Calculated properties

HSE06 ΔSCF on r²SCAN+rVV10 geometries predicts that a C atom (in C5H8O2; bonded to H and 2 C) of reacted acetylacetone (enol) (turned into C6H11O2 (with CH3 from the slab, on Si)) on α-cristobalite SiO2(101) with OSiMe3 and OH coverages of 2.4 and 2.4 nm⁻² (surface concentration Γ = 0.61 nm⁻²) (remark: not checked against measurements; one of several forms of this termination; other products may be lower) has a C 1s CLS vs. gaseous acetylacetone (C site bonded to H and 2 C) of -1.73 eV.
RPBE ΔSCF on r²SCAN+rVV10 geometries gives a C atom (bonded to O and 2 C) of intact adsorbed acetone on Ru(0001), with a quarter layer of O in hcp hollows (2×2) (coverage 0.99 per nm²) (remark: not checked against measurements) a core-level C 1s binding-energy shift (relative to C bonded to O and 2 C in gaseous acetone, after adding the adsorbate-free surface's work function) of -2.77 eV.
HSE06 ΔSCF on r²SCAN+rVV10 geometries gives a C atom (bonded to H and 2 C; C-C 1.39 to 1.40 Å) of intact adsorbed ZrCp(NMe2)3 on bare α-Al2O3(0001) (coverage 0.73 per nm²) (remark: not checked against measurements; partly dissociated, with a bond stretched by over 18%; at best metastable, as a reacted form is lower) a core-level C 1s binding-energy shift (relative to C bonded to H, 2 C and Zr in gaseous ZrCp(NMe2)3) of -0.71 eV.